Nb7Mo (space group I4/mmm) / HSE06 / cell volume per atom 17.5 Å^3/atom
HfCoGe (space group Pnma), (001) biaxial strain, ε = -2.4% / r²SCAN / cell volume per atom 14.5 Å^3/atom